[r2SCAN+rVV10] single Ta adatom on free-standing monolayer h-BN with a six-atom ring vacancy, adsorption site, 66-atom periodic sheet: E_HOMO vs. vacuum level on the side with the atom = -4.67 eV, LUMO energy relative to the vacuum level on the atom's side = -3.25 eV
[r2SCAN+rVV10] one Nb atom on free-standing pristine monolayer 1T-SnS2, where it lands, in a periodic sheet of 48 atoms (remark: the spin state depends on the k-mesh): E_HOMO vs. vacuum level on the side with the atom = -5.09 eV, LUMO energy relative to the vacuum level on the atom's side = -4.94 eV
[HSE06+rVV10 on r2SCAN+rVV10 geometries] one Ir atom on free-standing monolayer 1H-MoS2 with a vacancy of one Mo and three of its S neighbours (cut from the upper face), where it lands from above, in a periodic sheet of 77 atoms: E_HOMO vs. vacuum level on the side with the atom = -6.07 eV, LUMO energy relative to the vacuum level on the atom's side = -5.24 eV
[r2SCAN+rVV10] one Ti atom on suspended single-layer 1H-MoSe2 with one O substituting for Se on the upper side, adsorption from the upper side, 81 sheet atoms per supercell: E_HOMO vs. vacuum level on the side with the atom = -4.28 eV, LUMO energy relative to the vacuum level on the atom's side = -3.92 eV
[HSE06+rVV10 on r2SCAN+rVV10 geometries] one Ti atom on free-standing monolayer h-BN with a six-atom hole (one ring) whose 6 rim atoms each carry one H, adsorption site, 72-atom periodic sheet: E_HOMO vs. vacuum level on the side with the atom = -3.59 eV, LUMO energy relative to the vacuum level on the atom's side = -2.00 eV
[HSE06+rVV10 on r2SCAN+rVV10 geometries] one Na atom on a substrate-free 1H-MoTe2 single layer with an isolated Te vacancy in the upper atomic plane of Te, adsorption from the upper side, 62 sheet atoms per supercell: E_HOMO vs. vacuum level on the side with the atom = -4.91 eV, LUMO energy relative to the vacuum level on the atom's side = -3.75 eV
[r2SCAN+rVV10] free-standing monolayer 1H-MoSe2 with O in place of one Se of the upper face, in a periodic sheet of 81 atoms: highest filled level relative to the vacuum (upper face) = -5.63 eV, lowest empty level relative to the vacuum (upper face) = -4.09 eV
[HSE06+rVV10 on r2SCAN+rVV10 geometries] one Sr atom on a free-standing h-BN monolayer with a four-atom vacancy (one N atom plus its three nearest neighbors removed), adsorption site, 68-atom periodic sheet: E_HOMO vs. vacuum level on the side with the atom = -6.21 eV, LUMO energy relative to the vacuum level on the atom's side = -4.85 eV
[HSE06+rVV10 on r2SCAN+rVV10 geometries] one Li atom on suspended single-layer 1H-WS2 with one O substituting for S on the upper side, adsorption from the upper side, 81 sheet atoms per supercell (remark: the spin state depends on the k-mesh): E_HOMO vs. vacuum level on the side with the atom = -3.77 eV, LUMO energy relative to the vacuum level on the atom's side = -3.51 eV
[HSE06+rVV10 on r2SCAN+rVV10 geometries] Li (single atom) / free-standing pristine 1L GaS, adsorption site, 64-atom periodic sheet (remark: the spin state depends on the k-mesh): E_HOMO vs. vacuum level on the side with the atom = -3.37 eV, LUMO energy relative to the vacuum level on the atom's side = -3.10 eV
[r2SCAN+rVV10] one Ga atom on free-standing monolayer h-BN with a single B vacancy whose 3 rim atoms are replaced by O, where it lands, in a periodic sheet of 71 atoms: E_HOMO vs. vacuum level on the side with the atom = -2.72 eV, LUMO energy relative to the vacuum level on the atom's side = -1.89 eV
[HSE06+rVV10 on r2SCAN+rVV10 geometries] single Al atom on suspended single-layer GaS with one V_S in the top face, adsorption from the upper side, 63 sheet atoms per supercell: E_HOMO vs. vacuum level on the side with the atom = -5.18 eV, LUMO energy relative to the vacuum level on the atom's side = -4.30 eV
[HSE06+rVV10 on r2SCAN+rVV10 geometries] one W atom on free-standing monolayer h-BN with a 21.8° tilt boundary of pentagons and heptagons, with B-B bonds, where it lands from above, in a periodic sheet of 96 atoms (remark: the cell has a second, opposite boundary): E_HOMO vs. vacuum level on the side with the atom = -4.58 eV, LUMO energy relative to the vacuum level on the atom's side = -2.63 eV
[HSE06+rVV10 on r2SCAN+rVV10 geometries] single Ni adatom on free-standing monolayer h-BN with a six-atom ring vacancy, adsorption site, 66-atom periodic sheet: E_HOMO vs. vacuum level on the side with the atom = -5.32 eV, LUMO energy relative to the vacuum level on the atom's side = -2.83 eV
[r2SCAN+rVV10] one Mo atom on free-standing pristine monolayer h-BN, at 2% biaxial tension, adsorption site, 72-atom periodic sheet: E_HOMO vs. vacuum level on the side with the atom = -4.33 eV, LUMO energy relative to the vacuum level on the atom's side = -1.44 eV
[HSE06+rVV10 on r2SCAN+rVV10 geometries] one Na atom on suspended single-layer 1H-WS2 with one O substituting for S on the upper side, adsorption from the upper side, 81 sheet atoms per supercell (remark: the spin state depends on the k-mesh): E_HOMO vs. vacuum level on the side with the atom = -3.52 eV, LUMO energy relative to the vacuum level on the atom's side = -3.27 eV